Formula & System & Functional & Remark & Stable defect charge at EF − EV = 0, with EV that of a-In3GaZn2O8 [e] & Stable charge state with the Fermi level at the conduction band minimum of a-In3GaZn2O8 [e] \\
\hline
V_O near the a-HfO2/a-In3GaZn2O8 interface & at a depth of 0.7 Å in amorphous In3GaZn2O8 from interface 2, with 1 Hf and 3 In nearest neighbors & TASK & one site in one model; shallow levels aren't counted; a lower structure may be missing & 2 & 0.00 \\